rhombohedral GaLu₃O₆ in #148, lead substituting for gallium (PbGa) (site 2 of 2), 1 out of 4 | DFT (PBEsol) | net spin moment of the cell 0.996 μB | largest spin moment on one atom 0.149 μB
orthorhombic ordered Ga₀.₅Al₀.₅N in #26, zinc substituting for aluminum (ZnAl), 1 out of 8 | DFT (PBE) (remark: doubtful: the moment doesn't fit the electron count, so bands are partly filled on this k-mesh) | net spin moment of the cell 0.760 μB | largest spin moment on one atom 0.084 μB